DFT results

3C-SiC (F-43m), N on C's site next to a vacancy of C, 3C polytype, charge 0, spin 1/2, about Cs symmetry
functional: DD-PBE0 on HSE06 geometries
sum of C atomic spin populations: 0.36 electrons
sum of N atomic spin populations: -0.01 electrons
sum of Si atomic spin populations: 0.65 electrons